Simulation summary

When monoclinic CsSrHf₆N₉ in C2, No. 5 is calculated with r2SCAN, the mass density is 9.25 g/cc and the atomisation energy per atom is 6.60 eV/atom.
When rhombohedral Ti₇Ta₂Sn₂C₆As₂ in R3̄m, No. 166 is calculated with r2SCAN, the G-modulus is 107 GPa and the Young's modulus (Y) is 267 GPa.
We ran r²SCAN with spin-orbit coupling on monoclinic LiCaYMgS₄ in P2/m, No. 10 and found that its Rashba contribution to the spin texture at the conduction band edge (r2SCAN) is 0.00 % and its valley splitting at the valence band maximum (r2SCAN) is 0.000 meV.
We ran r2SCAN on Ba2YPd3 in P-4m2 and found that its calculated electronic band gap is 0.0 eV.
We ran r2SCAN on triclinic Mg₂V₂O₇ and found that its OH adsorption free energy is 2.11 eV, its ΔG_O* − ΔG_OH* is 2.17 eV and its absolute difference between 1.6 eV and the free energy change of the OH-to-O step is 0.57 eV.
When monoclinic Cs₃Rb₂Ti₈O₁₈ in Pm, No. 6 is calculated with r2SCAN (remark: the magnetic order is undecided), the net magnetization is 0.0 μ_B/atom.
When the (101) surface of Ca3Sc8ThO16 in Pm is calculated with r2SCAN, the E_surf is 1.3 J/m2.
We ran r²SCAN+rVV10 on monoclinic Na₄Mo₃As₃H in P2₁/m, No. 11 (NM calculation) and found that its calculated electronic band gap is 0.0 eV.
We ran r2SCAN on triclinic Pb₂Si₁₅O₃₂ in P1, No. 1 and found that its ΔE_f is -2.8 eV/atom.
We ran PBEsol on orthorhombic La₃As₂Se in Immm, No. 71 and found that its K_0 is 74 GPa.
When hexagonal AuMo₂CO₂ in P6̄m2, No. 187 is calculated with r2SCAN, the mean atomic volume is 13 Å³ per atom.
When the cubic LiTa₃Os₄(211) surface in Im3̄m, No. 229 is calculated with r2SCAN, the E_surf is 3.2 J/m2.